First-principles data

cubic GaP, Mg_Ga-Mg_Ga, charge -1, spin 1/2, about C2v symmetry, nucleus: Ga with 4 P at 2.33 to 2.37 Å, 4.47 Å from the atom with the most spin, mean of 4 alike by r2SCAN on HSE06 geometries (remark: probably depends on the cell's size; the isotropic part lacks core polarization; in a test radical the isotropic part was over 25% off the all-electron value) => A_iso(⁶⁹Ga) -17.1 MHz, ⁶⁹Ga anisotropic hyperfine parameter b (A∥ = a + 2b) -0.69 MHz
amorphous InGaZnO_x (In/Ga/Zn molar ratio 2/3/1), O atom (bonded to 2 In and 1 Ga; 3.01 Å from the defect) at interstitial H (charge -1; as a hydroxyl; nearest metals In at 2.6 Å, In at 2.7 Å, In at 2.7 Å, In at 2.8 Å and In at 2.9 Å) by LAK on r2SCAN geometries (remark: such values missed their lab check; a learned potential made the glass; it may ionize in a larger cell; metals trap two of the electrons, and in HSE06 such forms are almost never as stable as charge +1; includes a lasting rearrangement of the glass) => oxygen-17 quadrupolar coupling C_Q 5.59 MHz
hexagonal GaN, Sc_Ga-v_Ga, charge 0, spin 3/2, about Cs symmetry, nucleus: Ga with 4 N at 1.93 to 1.95 Å, 1.93 Å from the atom with the most spin, mean of 2 alike by r2SCAN on HSE06 geometries => ⁶⁹Ga nuclear quadrupole coupling eQV_zz/h 10.4 MHz, site spin magnetisation (Voronoi-cell integration) -0.007 electrons
pristine monoclinic ZrO2(-111), C atom (in C12H29N3Ta; bonded to 3 H and C; C-C 1.53 Å) of reacted Ta(NtBu)(NEt2)3 (split into C12H29N3Ta (on O and Zr) and C4H10N (on Zr)), coverage 0.56 × 10¹⁴ cm⁻² by r2SCAN on r2SCAN+rVV10 geometries (remark: other products may be lower) => ground-state Bader charge of C -0.01 e, final-state partial charge on C from Bader analysis, including the charge of the core hole -1.08 e, number of electrons gained by the adsorbate on core-hole formation from Bader analysis, which overestimates the charge transfer 0.15